{"formula": "gas-phase reaction GaH2Me → GaH2 + Me", "xc": "ωB97M(2)//PBE0-D3(BJ)", "remark": "not checked against measurements", "reaction enthalpy for bond cleavage at 298 K [kJ/mol]": 322.0}